Calculated properties

formula, space group, functional, remark, result
Mg3HgS4, P-43m, DFT-LDA, doubtful, hole conductivity effective mass (directional harmonic mean) 0.520 m₀
Ga2Te2S, Cc, GAM, -, hole conductivity effective mass (directional harmonic mean) 0.458 m₀
NaLaTi2O6 (sodium lanthanum titanate), C2/m, DFT (PBEsol), -, hole conductivity effective mass (directional harmonic mean) 2.299 m₀; polycrystalline shear modulus in the Voigt-Reuss-Hill approximation 36.33 GPa; VRH Young's modulus 92.88 GPa; Poisson's ratio (Hill) 0.278; longitudinal wave speed cL in a polycrystal 5.633 km/s
Ca2LaTaO6, R-3, r2SCAN meta-GGA, -, hole conductivity effective mass (directional harmonic mean) 2.871 m₀